Simulation summary

Formula & System & Method & Remark & Result \\
\hline
H-terminated Si(100)-(2×1) with one H per dimer atom & reaction Si-H* + SiHCl3 → Si-Cl* + SiH2Cl2 (ligand's swap with surface hydrogen), 1.18 nm² cell & transition-state theory on rev-vdW-DF2//r²SCAN+rVV10 & not checked against measurements & log10 of the rate of crossing the barrier in s⁻¹ (from the gas at 1 Torr, per free site, 100 °C) -14.1; log10 of the rate of crossing the barrier in s⁻¹ (from the gas at 1 Torr, per free site, 200 °C) -10.8; log10 of the rate of crossing the barrier in s⁻¹ (from the gas at 1 Torr, per free site, 300 °C) -8.6; log10 of the rate of crossing the barrier in s⁻¹ (from the gas at 1 Torr, per free site, 400 °C) -7.1; log10 of the rate constant of crossing the barrier in s⁻¹ (from the adsorbed state, 100 °C) -6.6; log10 of the rate constant of crossing the barrier in s⁻¹ (from the adsorbed state, 200 °C) -2.5 \\
OH-terminated α-quartz SiO2(0001) (9.7 geminal silanols/nm²) & etch step (*O)2Si(OH)2 + H2O(g) → (*O)Si(OH)3 + *OH (H2O breaking the Si-O back bond), 1.44 nm² cell & transition-state theory on RPBE//r²SCAN+rVV10 & r2SCAN+rVV10 missed its lab check on barriers & log10 of the rate of crossing the barrier in s⁻¹ (from the gas at 1 Torr, per free site, 25 °C) -29.3; log10 of the rate of crossing the barrier in s⁻¹ (from the gas at 1 Torr, per free site, 250 °C) -15.9; log10 of the rate of crossing the barrier in s⁻¹ (from the gas at 1 Torr, per free site, 600 °C) -8.6; log10 of the rate constant of crossing the barrier in s⁻¹ (from the adsorbed state, 25 °C) -21.7 \\
clean amorphous HfO2 surface & etch step CH3F(g) → CH3 (on 1 O) + F (on 1 Hf) (CH3F breaking its C-F bond), 1.19 nm² cell & transition-state theory on r²SCAN+rVV10 & not checked against measurements; one patch of a glass that a learned potential made & log10 of the rate of crossing the barrier in s⁻¹ (from the gas at 1 Torr, per free site, 250 °C) 1.5; log10 of the rate of crossing the barrier in s⁻¹ (from the gas at 1 Torr, per free site, 600 °C) 1.7; log10 of the rate constant of crossing the barrier in s⁻¹ (from the adsorbed state, 25 °C) -4.6; log10 of the rate constant of crossing the barrier in s⁻¹ (from the adsorbed state, 250 °C) 2.6; log10 of the rate constant of crossing the barrier in s⁻¹ (from the adsorbed state, 600 °C) 6.5 \\
otherwise Cl-covered Ge(001)-2×1 & reaction SiH2Cl2(g) → SiHCl2* + H* (dissociative adsorption) at the two atoms of one dimer (bare Ge and bare Ge), 2.56 nm² cell & transition-state theory on r²SCAN+rVV10 & this method missed its lab check on barriers & log10 of the rate of crossing the barrier in s⁻¹ (from the gas at 1 Torr, per free site, 300 °C) 0.1; log10 of the rate of crossing the barrier in s⁻¹ (from the gas at 1 Torr, per free site, 400 °C) 0.2; log10 of the rate of crossing the barrier in s⁻¹ (from the gas at 1 Torr, per free site, 500 °C) 0.4; log10 of the rate constant of crossing the barrier in s⁻¹ (from the adsorbed state, 300 °C) 5.6; log10 of the rate constant of crossing the barrier in s⁻¹ (from the adsorbed state, 400 °C) 6.6; log10 of the rate constant of crossing the barrier in s⁻¹ (from the adsorbed state, 500 °C) 7.3 \\
Si0.5Ge0.5(100)-(2×1):H (one H per dimer atom) & etch step (*Ge)(*GeH)(*Si)SiH + H2O(g) → (*Ge)(*GeH)SiH(OH) + *SiH (H2O breaking the Si-Si back bond), at the Si that starts bonded to H at 1.49, Si at 2.36, Ge at 2.40 and Ge at 2.45 Å, whose 2.36 Å bond breaks, 1.22 nm² cell & transition-state theory on r²SCAN+rVV10 & this method missed its lab check on barriers; one random arrangement of the alloy & log10 of the rate of crossing the barrier in s⁻¹ (from the gas at 1 Torr, per free site, 25 °C) -19.2; log10 of the rate of crossing the barrier in s⁻¹ (from the gas at 1 Torr, per free site, 250 °C) -10.0; log10 of the rate of crossing the barrier in s⁻¹ (from the gas at 1 Torr, per free site, 600 °C) -4.9; log10 of the rate constant of crossing the barrier in s⁻¹ (from the adsorbed state, 25 °C) -13.6; log10 of the rate constant of crossing the barrier in s⁻¹ (from the adsorbed state, 250 °C) -3.1 \\
Si(001)-(2×1):H with one C atom in the nearest like top-layer position not directly bonded to the reaction site, which is itself not part of the H coverage & reaction Si2H6(g) → SiH3* + SiH3* (dissociative adsorption) at the two atoms of one dimer (bare Si and bare Si), 2.36 nm² cell & transition-state theory on HSE06-D3(BJ)//r²SCAN+rVV10 with a CCSD(T) cluster correction & r2SCAN+rVV10 missed its lab check on barriers & log10 of the rate of crossing the barrier in s⁻¹ (from the gas at 1 Torr, per free site, 400 °C) 0.2; log10 of the rate of crossing the barrier in s⁻¹ (from the gas at 1 Torr, per free site, 600 °C) 0.6; log10 of the rate of crossing the barrier in s⁻¹ (from the gas at 1 Torr, per free site, 800 °C) 0.8; log10 of the rate of crossing the barrier in s⁻¹ (from the gas at 1 Torr, per free site, 1000 °C) 1.1; log10 of the rate constant of crossing the barrier in s⁻¹ (from the adsorbed state, 400 °C) 8.8; log10 of the rate constant of crossing the barrier in s⁻¹ (from the adsorbed state, 600 °C) 9.6 \\
β-Si3N4(0001) surface with 6.0 NH2/nm² and 6.0 NH/nm² & reaction N-H* + GaMe3 → N-GaMe2* + CH4 (first ligand exchange), 1.50 nm² cell & transition-state theory on HSE06-D3(BJ)//r²SCAN+rVV10 & r2SCAN+rVV10 missed its lab check on barriers & log10 of the rate of crossing the barrier in s⁻¹ (from the gas at 1 Torr, per free site, 200 °C) -3.6; log10 of the rate of crossing the barrier in s⁻¹ (from the gas at 1 Torr, per free site, 300 °C) -3.1; log10 of the rate of crossing the barrier in s⁻¹ (from the gas at 1 Torr, per free site, 400 °C) -2.7; log10 of the rate constant of crossing the barrier in s⁻¹ (from the adsorbed state, 100 °C) -5.0; log10 of the rate constant of crossing the barrier in s⁻¹ (from the adsorbed state, 200 °C) -1.2; log10 of the rate constant of crossing the barrier in s⁻¹ (from the adsorbed state, 300 °C) 1.2 \\
(NH2 + H)/AlN(10-10) at a coverage of one NH2 on each surface Al and one H on each surface N & reaction N-AlMeCl* + H → N-AlCl(CH2)* + H2 (hydrogen abstraction by a radical; following N-H* + AlMe2Cl → N-AlMeCl* + CH4; the grafted Al is bonded to one N and one NH2 of the surface), 0.93 nm² cell & transition-state theory on RPBE//r²SCAN+rVV10 & not checked against measurements & log10 of the rate of crossing the barrier in s⁻¹ (from the gas at 1 Torr, per free site, 100 °C) 3.3; log10 of the rate of crossing the barrier in s⁻¹ (from the gas at 1 Torr, per free site, 200 °C) 3.7; log10 of the rate of crossing the barrier in s⁻¹ (from the gas at 1 Torr, per free site, 300 °C) 4.0; log10 of the rate of crossing the barrier in s⁻¹ (from the gas at 1 Torr, per free site, 400 °C) 4.2 \\